First-principles data

Calculations on the ordered ZrTa0.5Nb0.5(011) surface in Immm with r2SCAN+rVV10 yield a γ_surf of 1.94 J/m^2.
Calculations on the (100) surface of LaIn3 in Pm-3m with r2SCAN yield a γ_surf of 0.81 J/m^2.
With r2SCAN, we obtain for the LaCuBeAs2(01-12) surface in P3m1 a γ_surf of 0.59 J/m^2.
Calculations on the ScPtSn(10-11) surface in P-62m with r2SCAN yield a γ_surf of 1.18 J/m^2.
With r2SCAN+rVV10, we obtain for the half-Heusler LuNiSb(110) surface in F-43m (no spin) a γ_surf of 1.68 J/m^2.
With r2SCAN+rVV10, we obtain for the (10-17) surface of BaInGeH in R-3m a γ_surf of 0.55 J/m^2.
Calculations on the (100) surface of KAcRh4As4 in C2/m (another cut) with r2SCAN+rVV10 yield a γ_surf of 0.88 J/m^2.
With r2SCAN, we obtain for the (0001) surface of MgAl3C3 in P63/mmc (another cut) a γ_surf of 1.54 J/m^2.
With r2SCAN+rVV10, we obtain for the CdSb2O6(101) surface in P4_2/mnm a γ_surf of 1.42 J/m^2.
Calculations on the (100) surface of Ta3Be2 in P4/mbm with r2SCAN yield a γ_surf of 3.10 J/m^2.
Calculations on the Hf2TaSe2S4(0001) surface in R-3m with r2SCAN yield a γ_surf of 0.04 J/m^2.
With r2SCAN+rVV10, we obtain for the (01-13) surface of LiOH in P-3m1 a γ_surf of 0.27 J/m^2.
Calculations on the RhSbS(110) surface in Pmn2_1 with r2SCAN+rVV10 yield a γ_surf of 1.11 J/m^2.
Calculations on the (001) surface of CsRh2S2 in I4/mmm (another cut) with PBE yield a γ_surf of 0.43 J/m^2.
Calculations on the La2YIr3Sn3(011) surface in Amm2 with PBE yield a γ_surf of 1.06 J/m^2.
With r2SCAN, we obtain for the (02-21) surface of BaNi12Be6 in R-3m (no spin) a γ_surf of 1.98 J/m^2.